DFT results

Task: estimate the r²SCAN+rVV10 with independent particles and HSE06's gap, where absorption reaches 1 per μm result for Li₂Sr₅Ca₁₀Si₄S₁₈ in P3m1.
Answer: optical absorption edge taken at α = 1 μm⁻¹ 1.80 eV

Q: What does DFT-r2SCAN give for Zr₅NbN₅H₂ in R3m?
A: The shear modulus is 119 GPa and the elastic modulus (E) is 306 GPa.

Q: What does DFT-PBEsol give for Hf₂IrAl₃ in P6₃/mmc?
A: The enthalpy of formation is -0.70 eV per atom.

Q: What does r²SCAN+U give for Cu₄MgTa₃O₁₂ in R3?
A: The enthalpy of formation is -2.23 eV per atom.